| crystal | space group | case | functional | remark | result |
|---|---|---|---|---|---|
| tetragonal K2NbCl6 | No. 128 | Br_{Cl} (1-fold site), site fraction 1/24 | AM05 | doubtful: it includes the strain energy of another functional's geometry | substitution energy E_sub 0.40 eV |
| (10-11)-oriented rhombohedral Sc4HfAl2 surface | No. 166 | 8.2 Å thick layer | DFT (PBEsol) | - | work function Φ 2.97 eV |